c-silicon, Rh interstitial (Rh(i)), q = -1 by r2SCAN meta-GGA (remark: such values missed their lab check; one k-point can split like atoms by about 0.3 eV; the frozen core may make Si's shifts 10 to 20% too large) => average change in silicon 2p binding energy from its perfect-crystal value for 3 atoms 4.4 Å from the defect center (initial-state approximation) -0.30 eV